{"compound": "sodium orthovanadate", "space_group": "I-42m, no. 121", "system": "neutral vacant vanadium site (Va_V), 32-atom supercell", "method": "PBE", "total magnetic moment per cell [μ_B]": 1, "maximum local spin moment [μ_B]": 0.261}
{"compound": "β-silicon nitride", "system": "carbon-for-nitrogen substitution (CN) (site 2 of 2), x_C = 12.5%", "method": "revTPSS", "total magnetic moment per cell [μ_B]": 1, "maximum local spin moment [μ_B]": 0.348}